- HfCuGe (space group Pnma), (210) surface: r2SCAN (remark: on (210), C next to Hf, H to Ge and Hf) r2SCAN activation energy for dissociation of adsorbed CH<sub>4</sub> 1.05 eV, r2SCAN activation energy for CH<sub>4</sub> dissociation from the gas phase 0.732 eV, transition-state (TS) energy for CH<sub>4</sub> splitting at the r2SCAN level 0.73 eV
- Y<sub>6</sub>In<sub>3</sub>O (space group No. 36): r2SCAN atomic volume 27.3 Å³ per atom
- BiHg<sub>4</sub>Se<sub>2</sub>Cl<sub>5</sub> (space group No. 14): r²SCAN+rVV10 net magnetization 0.00 μB per atom
- GdCuGa2 (space group Cmcm): r2SCAN surface energy of the most stable facet and termination 1.05 J m-2, work function ϕ of the energetically favoured termination of the easiest-to-form crystal face 4.32 eV